{"compound": "BaCu2O2", "space_group": "I41/amd, No. 141", "method": "DFT (r2SCAN)", "average surface energy of the equilibrium crystal shape [J m⁻²]": 0.71, "fraction of the Wulff shape covered by the predominant {hkl} family [%]": 35, "equilibrium morphology flatness": 1, "elongation of the crystal's equilibrium form": 1.03, "equilibrium morphology sphericity": 0.94, "5 nm particle formation energy [eV/atom]": -1.401}
{"compound": "AlGeSbO6", "space_group": "P42nm, No. 102", "method": "DD-r2SCANH with spin-orbit coupling", "bandgap difference (lowest direct − fundamental, DD-r2SCANH) [eV]": 0.00}
{"compound": "La2SiC", "space_group": "P21/m, No. 11", "method": "DFT (r2SCAN)", "incompressibility [GPa]": 52}
{"compound": "Zr5In12Sn3", "space_group": "I4/m, No. 87", "method": "DFT (LDA)", "modulus of rigidity [GPa]": 56, "elastic modulus [GPa]": 142}
{"compound": "BiScSnO6", "space_group": "P42nm", "method": "r2SCAN+rVV10", "ρ_calc [g/cm3]": 6.89, "energy relative to the most stable decomposition products [meV per atom]": 27, "atomization energy per atom [eV/atom]": 5.12}
{"compound": "Tl2GeO3", "space_group": "Pnma, No. 62", "method": "DFT (r2SCAN)", "cell volume per atom [Å³ per atom]": 18.8}
{"compound": "Ta2C", "space_group": "P3m1, No. 156", "system": "(10-12) face", "method": "DFT (r2SCAN)", "E_surf [J m⁻²]": 2.94}
{"compound": "GaAlTe2", "space_group": "Cm, No. 8", "method": "r2SCAN+rVV10", "ρ_calc [g/cm3]": 4.71, "energy relative to the most stable decomposition products [meV per atom]": -4, "atomization energy per atom [eV/atom]": 3.39}
{"compound": "BaSn(BO3)2", "space_group": "R-3, No. 148", "method": "hybrid DFT (HSE06)", "cell volume per atom [Å³ per atom]": 12.9}
{"compound": "Dy15AsO24", "space_group": "R3, No. 146", "method": "DFT (r2SCAN)", "cell volume per atom [Å³ per atom]": 14.9}
{"compound": "Hf3Os2Hg2", "space_group": "I4/mmm, No. 139", "system": "(001) face", "method": "DFT (r2SCAN)", "work function [eV]": 3.81}
{"compound": "Rh2Mo3O12", "space_group": "R-3, No. 148", "method": "DFT (r2SCAN)", "cell volume per atom [Å³ per atom]": 16.8}
{"compound": "TlHo3(AsO4)4", "space_group": "P-4m2", "method": "hybrid DFT (HSE06)", "remark": "4f levels left out", "calculated bandgap [eV]": 3.88}
{"compound": "LaScSi2B2O10", "space_group": "Pc", "method": "DFT (r2SCAN)", "calculated smallest direct gap [eV]": 4.91}
{"compound": "Sc9Rh12Hg5", "space_group": "Cmmm, No. 65", "method": "DFT (r2SCAN)", "heat of formation [eV/atom]": -0.75}
{"compound": "Ni2V2O7", "space_group": "C2/m, No. 12", "method": "hybrid DFT (HSE06)", "calculated smallest direct gap [eV]": 3.28}